DFT results

| Formula | Space group | Case | Theory | Result |
|---|---|---|---|---|
| Mg2CdPI2Cl | P4/mmm, No. 123 | - | DFT-PBE | D(E) averaged from about 0.4 eV below to about 0.4 eV above E_F 0.095 states/eV per atom; ΔH_mix relative to Mg2CdPCl3 (P4/mmm) and Mg2CdPI3 (P4/mmm) 50.70 meV per atom |
| Hf2TiN3 | I4/mmm, No. 139 | neutral Hf vacancy (V_Hf), 30-atom cell | DFT-PBE | D(E) averaged from about 0.4 eV below to about 0.4 eV above E_F 0.282 states/eV per atom |
| ordered Ge0.125Si0.875 | R3, No. 146 | substitutional As impurity at the Si site (As_Si) (site 1 of 3), under -1.5% of biaxial strain in the (0001) plane ({111} on the underlying cubic axes), 1 in 28 | DFT-PBEsol | D(E) averaged from about 0.4 eV below to about 0.4 eV above E_F 0.196 states/eV per atom |
| BaLaCuBO5 | P4bm, No. 100 | substitutional Ag impurity at the Cu site (Ag_Cu), 1 in 4 | DFT-PBE | D(E) averaged from about 0.4 eV below to about 0.4 eV above E_F 0.088 states/eV per atom |